Task: estimate the DFT (PBEsol) result for the (11-20) surface plane of In3Se [R-3m, No. 166] (3.9 Å slab).
Answer: surface formation energy 0.43 J m-2

Task: estimate the SevenNet-0 (machine-learned potential) result for Sc2Ge2O7 [P21/c].
Answer: mean atomic volume 12.7 Å³/atom

Q: What does rev-vdW-DF2 give for the (110) surface plane of AgBSe2 [I-42d, No. 122] (10.0 Å slab)?
A: The calculated electronic band gap is 1.67 eV.

Task: estimate the PBEsol+D3(BJ) result for the (10-10) surface plane of LaAuS2 [R-3m, No. 166] (7.7 Å slab).
Answer: ionization potential 4.30 eV

Task: estimate the r2SCAN+D3(BJ)+SOC result for a neutral missing Pt atom (VPt) (site 5 of 5) in Mg3Pt12Bi [P4/mmm, No. 123] (32-atom host supercell).
Answer: D(E) averaged from about 0.4 eV below to about 0.4 eV above E_F 0.653 states/eV per atom

Task: estimate the r2SCAN+rVV10 result for vanadium on the Mo site in MoPO4 [Cmcm, No. 63] (1 of 8 replaced) (remark: not the ground state).
Answer: calculated widest gap in the density of states around E_F 0.780 eV and calculated energy of the lowest unoccupied state relative to the highest occupied state 0.278 eV

Task: estimate the r2SCAN meta-GGA result for Hg substituting for Zn (site 2 of 6) in CdZn6S7 [R3m] (1 in 18).
Answer: ΔE_sub 1.62 eV

Q: What does HSE06+D3(BJ) give for a freestanding sheet of niobium disulfide [P-6m2, No. 187] (4-layer-thick film)?
A: The D(E) averaged from about 0.2 eV below to about 0.2 eV above E_F is 0.748 states/eV per atom.

Task: estimate the optB86b-vdW result for N substituting for C (site 1 of 4) in Ge11SiC4 [Pm] (1 in 8) (remark: doubtful: it includes the strain energy of another functional's geometry).
Answer: ΔE_sub -0.37 eV

Q: What does DFT (PBEsol) give for the (100) surface plane of BeCdSe2 [Pna21, No. 33] (10.1 Å slab)?
A: The electron affinity χ is 3.88 eV.

Task: estimate the HISS result for the (100) surface plane of Y3Pd2 [P4/mbm, No. 127] (11.5 Å slab).
Answer: WF 3.25 eV

Task: estimate the r2SCAN meta-GGA result for a neutral missing Ga atom (VGa) (site 6 of 8) in a sheet of ordered GaTe0.5Se0.25S0.25 (32-atom cell, chemical potentials of the pure elements).
Answer: formation energy 2.24 eV

Task: estimate the DFT-LDA result for the neutral H interstitial (H_i) in ordered Mg0.4Cd0.6S0.6Te0.4 [Cm, No. 8] (30-atom cell, chemical potentials of the pure elements) (remark: doubtful: it includes the strain energy of another functional's geometry).
Answer: formation energy 0.70 eV

Task: estimate the DFT-LDA result for CaMn2SnO6 [R3, No. 146].
Answer: highest spin magnetic moment among all atomic sites 4.609 μ_B

Task: estimate the r2SCAN+rVV10 result for a sheet of MnCoNiSe3 [P21/m] (1 layer) (remark: doubtful).
Answer: cleaving energy 0.40 J m-2

Task: estimate the HSE06 hybrid DFT result for Fe on the Ir site (FeIr) in MgIrP [P21/c, No. 14] (1 of 8 replaced).
Answer: ΔE_sub 2.33 eV